Computed values

Compound; Symmetry; Case; Theory; Remark; ΔE_f [eV/atom]; experiment
LiSbTe2; R-3m; -; PW91; doubtful: it includes the strain energy of another functional's geometry; -0.44; -
In4NSb3; P-4m2; -; WC; -; 0.12; -
MgCd4Se5; I-4m2; -; PET-OMat-S (machine-learned potential); -; -0.75; -
FeTe2; P63/mmc; -; revPBE; doubtful: it includes the strain energy of another functional's geometry; -0.01; FeTe2 (Pnnm): formation enthalpy = -17.2 kcal/mol (298 K)
OsFe₂Rh₁₁C₆; Cm; -; DFT-PBE; -; 0.31; -
ZrTa₂C₃; C2/m; C2/m ordering; PET-MAD-S 1.6 (machine-learned potential); -; -0.86; -
silver metaphosphate (AgPO₃); Fd-3m; -; DFT-r2SCAN; -; -1.31; -
MnCoSn; P63/mmc; -; DFT (LDA); -; 0.12; -
In3PAs2; C2221; -; DFT-PBEsol; -; -0.21; -
TlH2F; P4/mmm; -; SevenNet-0 (machine-learned potential); -; -0.22; -
ordered KTa₀.₅Nb₀.₅O₃; Amm2; -; revTPSS; doubtful: it includes the strain energy of another functional's geometry; -2.57; -
NaSbOSe; R3m; -; DFT-PBEsol; -; -0.91; -
Ba₃Zn₂As₄; C2/m; -; DFT-PBE; -; -0.85; -
HfMoN₂; P-6m2; -; SCAN; -; -1.00; -
Cu₂ZnSnO₄; P-3m1; -; DFT-r2SCAN; doubtful: it includes the strain energy of another functional's geometry; -0.95; -
Ta6GaPb; Pm-3; -; revPBE; doubtful: it includes the strain energy of another functional's geometry; 0.15; -
PtNiAl₃; P3m1; -; DFT-r2SCAN; -; -0.86; -
potassium copper trichloride (KCuCl₃); Pm-3m; -; SevenNet-l3i5 (machine-learned potential); -; -1.13; KCuCl3 (P21/c): formation enthalpy = -667 kJ/mol (single crystal, 298.15 K)
LiInTe2; R3m; -; DFT-PBEsol; -; -0.51; -
ordered CuIn₀.₅Ga₀.₅O₂; C2/m; -; DFT-r2SCAN; -; -1.39; -
ordered CdS₀.₂₅Se₀.₅Te₀.₂₅; P3m1; -; PBE+D3; doubtful: it includes the strain energy of another functional's geometry; -0.56; -
PdAu₆BiIn₂; P3m1; -; DFT-PBE; -; -0.07; -
KLaSn₂O₆; P4/mmm; P4/mmm before relaxation; MACE-MPA-0+D3(BJ) (machine-learned potential); -; -2.39; -
zinc silicon nitride (ZnSiN₂); R3m; -; vdW-DF-C09; -; -0.81; -